First-principles data

[r²SCAN+rVV10] uncovered (111) face of copper, In atom (bonded to 3 C, and to 3 Cu of the surface) of intact adsorbed (3-dimethylaminopropyl)dimethylindium, surface coverage 1.14 nm⁻² (remark: partly dissociated, with a bond stretched by over 18%; at best metastable, as a reacted form is lower): shortest In–C bond = 2.21 Å, longest In–C bond = 2.24 Å, shortest adsorbate–surface In–Cu distance = 2.80 Å, length of the longest bond from indium to surface copper = 2.90 Å, vertical offset Δz from the highest non-H atom of the pre-adsorption surface = 2.4 Å